Calculated properties

Zn5Zr (space group P2/m, monoclinic) | SOGGA | mean density of states in a window of roughly ±0.4 eV centred on EF: 0.381 states/eV per atom
Al4N2AsSb (space group Pmm2, orthorhombic) | DFT-LDA | mean density of states in a window of roughly ±0.4 eV centred on EF: 0.184 states/eV per atom
PdAu2Ga (space group Fmmm) | DFT-LDA | mean density of states in a window of roughly ±0.4 eV centred on EF: 0.325 states/eV per atom
V4Ti2CN5 (space group P3m1, trigonal) | TM | mean density of states in a window of roughly ±0.4 eV centred on EF: 0.479 states/eV per atom | electron spin polarization in an energy window around EF: 1.24 % | largest local magnetic moment (spin contribution): 0.560 μB
Pd3Pt6ScY2 (space group C2/m, monoclinic) | DFT (PBEsol) | mean density of states in a window of roughly ±0.4 eV centred on EF: 0.682 states/eV per atom
NbHfZr2Se8 (space group C2/m, monoclinic), (100)-plane biaxial strain: +2%, cell clamped out of plane | DFT-LDA | mean density of states in a window of roughly ±0.4 eV centred on EF: 0.387 states/eV per atom
Ag4Ni (space group I4/m, tetragonal) | DFT-LDA | mean density of states in a window of roughly ±0.4 eV centred on EF: 0.630 states/eV per atom
YSc3Al4Pb4 (space group Cm), on the lattice of YSc3Al4Ge4 | HSE06 hybrid DFT | mean density of states in a window of roughly ±0.4 eV centred on EF: 0.276 states/eV per atom
Ga2AlPd3O6 (space group C2/m, monoclinic) | DFT (PBEsol) | mean density of states in a window of roughly ±0.4 eV centred on EF: 0.170 states/eV per atom | polycrystalline shear modulus in the Voigt-Reuss-Hill approximation: 83.91 GPa | VRH-averaged elastic modulus E: 219.8 GPa | maximum zone-centre vibrational frequency of the computational cell: 723.6 cm-1 | mixing energy relative to PdGaO2 and PdAlO2 in the R-3m structure: 4.143 meV per atom | VRH Poisson's ratio: 0.310
Al2CoTi (space group Cmmm, orthorhombic) | WC | mean density of states in a window of roughly ±0.4 eV centred on EF: 0.759 states/eV per atom
CdAu2GeTe4 (space group I-4, tetragonal) | DFT (PBEsol) | mean density of states in a window of roughly ±0.4 eV centred on EF: 0.205 states/eV per atom | maximum zone-centre vibrational frequency of the computational cell: 200.5 cm-1
Fe5Mn (space group P2/m, monoclinic) | DFT (PBEsol) | mean density of states in a window of roughly ±0.4 eV centred on EF: 1.122 states/eV per atom | electron spin polarization in an energy window around EF: 45.20 % | largest local magnetic moment (spin contribution): 2.153 μB